When an O atom (bonded to 4 Zn; 3.81 Å from the defect) at interstitial H (charge +1; as a hydroxyl; nearest metals Zn at 2.5 Å, In at 2.5 Å, Zn at 2.8 Å, In at 2.8 Å and Zn at 2.8 Å) in In-Ga-Zn oxide (amorphous, 1:3:6 metal atomic ratio) is calculated with r²SCAN (remark: such values missed their lab check; a learned potential made the glass), the C_Q(¹⁷O) is -2.26 MHz and the quadrupolar asymmetry is 0.86. We ran r²SCAN on an O atom (bonded to 3 In and 1 Ga; 2.85 Å from the defect) at an O vacancy holding two H (charge 0; as two H on metals; the missing O was bonded to 1 In and 2 Ga; nearest metals Ga at 1.9 Å, Ga at 2.0 Å, In at 2.3 Å, In at 3.2 Å and Ga at 3.2 Å) in amorphous In-Ga oxide (In:Ga = 3:1) (remark: such values missed their lab check; a learned potential made the glass) and found that its C_Q(¹⁷O) is -1.43 MHz and its quadrupolar asymmetry is 0.62. When an O atom (neighbours Zn at 2.00 Å (which has 4 O), Zn at 2.00 Å (4 O), In at 2.11 Å (4 O), In at 2.16 Å (5 O); 2.52 Å from the defect) at an O vacancy holding one H (charge +1; as H on metal; the missing O was bonded to 1 In, 1 Ga and 1 Zn; nearest metals Ga at 2.0 Å, In at 2.1 Å, Zn at 2.7 Å, In at 3.1 Å and Ga at 3.4 Å) in amorphous InGaZnO4 (cooled at 270 K/ps) is calculated with r²SCAN (remark: such values missed their lab check; a learned potential made the glass; the sign means little, as η is near 1), the C_Q(¹⁷O) is 1.35 MHz and the quadrupolar asymmetry is 0.90. When an O atom (bonded to 1 In and 2 Ga; 3.35 Å from the defect) at an O vacancy (charge 0; the missing O was bonded to 2 Ga and 1 Zn; nearest metals Zn at 1.5 Å, Ga at 1.6 Å, Ga at 2.3 Å, Ga at 2.5 Å and Ga at 3.4 Å) in In-Ga-Zn oxide (amorphous, 2:1:1 metal atomic ratio) is calculated with LAK on r2SCAN geometries (remark: such values missed their lab check; a learned potential made the glass), the C_Q(¹⁷O) is 3.65 MHz. When an O atom (bonded to 3 Ga; 2.56 Å from the defect) at an O vacancy (charge 0; the missing O was bonded to 1 In and 2 Ga; nearest metals Ga at 1.5 Å, Ga at 1.6 Å, In at 2.3 Å, Zn at 3.1 Å and Ga at 3.4 Å) in amorphous In-Ga-Zn oxide (In:Ga:Zn = 1:1:2) is calculated with HSE06 on r2SCAN geometries (remark: such values missed their lab check; a learned potential made the glass), the C_Q(¹⁷O) is 6.19 MHz. We ran HSE06 on r2SCAN geometries on an O atom (bonded to 2 In and 2 Zn; 2.59 Å from the defect) at an O vacancy holding one H (charge +1; as H on metal; the missing O was bonded to 4 In; nearest metals In at 2.1 Å, In at 2.2 Å, In at 2.8 Å, Zn at 3.2 Å and In at 3.2 Å) in amorphous In-Zn oxide (In:Zn = 1:1) (remark: such values missed their lab check; a learned potential made the glass; includes a lasting rearrangement of the glass) and found that its C_Q(¹⁷O) is -3.64 MHz. We ran LAK on r2SCAN geometries on an O atom (bonded to 2 Ga and 2 Zn; 3.48 Å from the defect) at interstitial H (charge -1; as a hydroxyl; nearest metals Ga at 2.4 Å, Ga at 2.5 Å, Zn at 2.5 Å, Ga at 2.7 Å and Ga at 2.9 Å) in amorphous oxide of Ga and Zn in the atomic ratio 1:1 (remark: such values missed their lab check; a learned potential made the glass; metals trap two of the electrons, and in HSE06 such forms are almost never as stable as charge +1; includes a lasting rearrangement of the glass) and found that its C_Q(¹⁷O) is -4.02 MHz. When an O atom (bonded to 3 Ga; 3.38 Å from the defect) at interstitial H (charge +1; as a hydroxyl; nearest metals In at 2.5 Å, Ga at 2.5 Å, In at 2.6 Å, Ga at 3.0 Å and Ga at 3.0 Å) in In-Ga-Zn oxide (amorphous, 1:2:1 metal atomic ratio) is calculated with LAK on r2SCAN geometries (remark: such values missed their lab check; a learned potential made the glass; includes a lasting rearrangement of the glass), the C_Q(¹⁷O) is 4.98 MHz. We ran LAK on r2SCAN geometries on an O atom (bonded to 1 In, 1 Ga and 1 Zn; to 1 In, 2 Ga and 1 Zn without the defect; 2.45 Å from the defect) at an O vacancy holding one H (charge +1; as H on metal; the missing O was bonded to 1 In, 1 Ga and 1 Zn; nearest metals Ga at 2.0 Å, Zn at 2.0 Å, In at 2.2 Å, In at 3.2 Å and In at 3.3 Å) in amorphous In-Ga-Zn oxide (In:Ga:Zn = 4:2:3) (remark: such values missed their lab check; a learned potential made the glass; includes a lasting rearrangement of the glass) and found that its C_Q(¹⁷O) is 4.50 MHz. When an O atom (bonded to 2 In and 1 Ga; 3.73 Å from the defect) at interstitial H (charge -1; as a hydroxyl; nearest metals Ga at 2.4 Å, In at 2.6 Å, In at 2.7 Å, In at 2.8 Å and In at 3.2 Å) in In-Ga-Zn oxide (amorphous, 4:1:1 metal atomic ratio) is calculated with LAK on r2SCAN geometries (remark: such values missed their lab check; a learned potential made the glass; metals trap two of the electrons, and in HSE06 such forms are almost never as stable as charge +1; includes a lasting rearrangement of the glass), the C_Q(¹⁷O) is 5.45 MHz. When an O atom (neighbours Zn at 1.94 Å (which has 4 O), In at 2.07 Å (5 O), In at 2.11 Å (5 O); 2.54 Å from the defect) at interstitial H (charge -1; as H on metal; nearest metals Ga at 1.6 Å, In at 2.2 Å, Zn at 2.5 Å, In at 3.4 Å and Ga at 3.5 Å) in In-Ga-Zn oxide (amorphous, 1:1:4 metal atomic ratio) is calculated with LAK on r2SCAN geometries (remark: such values missed their lab check; a learned potential made the glass; usually not the lowest form at this charge; includes a lasting rearrangement of the glass), the C_Q(¹⁷O) is 3.50 MHz and the quadrupolar asymmetry is 0.67. We ran LAK on r2SCAN geometries on an O atom (bonded to 1 In and 2 Ga; 2.67 Å from the defect) at an O vacancy holding two H (charge +2; as one H on metal and a hydroxyl; the missing O was bonded to 1 In and 2 Ga; nearest metals Ga at 1.8 Å, Ga at 1.9 Å, In at 2.4 Å, Ga at 3.4 Å and In at 3.8 Å) in amorphous oxide of In and Ga in the atomic ratio 1:1 (remark: such values missed their lab check; a learned potential made the glass) and found that its C_Q(¹⁷O) is 5.59 MHz. We ran HSE06 on r2SCAN geometries on an O atom (bonded to 2 In and 1 Ga; 3.36 Å from the defect) at an O vacancy (charge 0; the missing O was bonded to 1 In, 1 Ga and 1 Zn; nearest metals Ga at 1.6 Å, Zn at 1.6 Å, In at 2.0 Å, In at 3.5 Å and Ga at 3.6 Å) in In-Ga-Zn oxide (amorphous, 2:1:2 metal atomic ratio) (remark: such values missed their lab check; a learned potential made the glass) and found that its C_Q(¹⁷O) is 5.53 MHz. When an O atom (bonded to 2 Ga and 2 Zn at 1.88 to 2.09 Å) in amorphous oxide of Ga and Zn in the atomic ratio 1:2 (defect-free, quenched sample 2) is calculated with LAK on r2SCAN geometries (remark: such values missed their lab check; a learned potential made the glass), the C_Q(¹⁷O) is -1.66 MHz. When an O atom (bonded to 4 In; 3.56 Å from the defect) at an O vacancy (charge +2; the missing O was bonded to 3 In; nearest metals In at 2.4 Å, In at 2.6 Å, In at 2.9 Å, In at 2.9 Å and Zn at 3.2 Å) in In-Ga-Zn oxide (amorphous, 10:1:1 metal atomic ratio) is calculated with LAK on r2SCAN geometries (remark: such values missed their lab check; a learned potential made the glass), the C_Q(¹⁷O) is 1.76 MHz. We ran r²SCAN on an O atom (bonded to 1 In and 2 Zn; 3.73 Å from the defect) at an O vacancy (charge 0; the missing O was bonded to 1 In and 2 Zn; nearest metals In at 1.7 Å, Zn at 1.7 Å, Zn at 2.6 Å, In at 3.5 Å and In at 3.6 Å) in amorphous In-Zn oxide (In:Zn = 5:1) (remark: such values missed their lab check; a learned potential made the glass) and found that its C_Q(¹⁷O) is 4.72 MHz and its quadrupolar asymmetry is 0.40.